## amorphous InGaZnO$_4$ (a-InGaZnO$_4$), O atom (bonded to 3 In at 2.05 to 2.12 Å), quenched structure 1, no defects
r2SCAN with semicore states results
remark: such values missed their lab check; a learned potential made the glass
¹⁷O quadrupole coupling constant (C_Q): 4.88 MHz